r2SCAN on r2SCAN+rVV10 geometries predicts that a surface Ru atom (bonded to H and 9 Ru; 1.2 Å below the adsorbate-free surface's top heavy atom; one of 3 alike) beside intact adsorbed Hf(NEt2)4 on Ru(0001), with a quarter layer of O in hcp hollows (2×2) (coverage 0.57 per nm²) has a Bader charge of Ru (ground state) of 0.01 e and a Bader charge of Ru (with the core hole, counting its charge) of -0.28 e.